Compound; System; Functional; Remark; O 1s binding energy (referenced to the Fermi level, calibrated to one measured line) [eV]
clean Pd(111); "O atom (in O2; bonded to O, and to 2 Pd of the surface) of reacted O3 (split into O2 (on Pd) and O (on Pd)), coverage 0.95 per nm²"; PBEsol ΔSCF on r2SCAN+rVV10 geometries; other products may be lower; 531.42
bare Ir(111); O atom (bonded to H and Si, and to Ir of the surface) of intact adsorbed SiMe3(OH), coverage 0.98 per nm²; PBEsol ΔSCF on r2SCAN+rVV10 geometries; its lab check passed, but had no case like this; 532.15